DFT results

| crystal | system | method | remark | solution energy (taking up monoclinic TaON and giving off monoclinic HfO2) [eV per Ta] | change in the vacuum level difference across the slab relative to the undoped slab (surface closer to the dopants minus surface farther away) [eV] |
|---|---|---|---|---|---|
| freestanding HfO<sub>2</sub> membrane with (-111) faces and 6 cation layers, derived from the monoclinic P21/c polymorph | bare, doped with 1 Ta for Hf and 1 N for O per 44 Å² cell, dopants in the outermost cation layer | r²SCAN+rVV10 | not checked against measurements | 0.088 | -0.28 |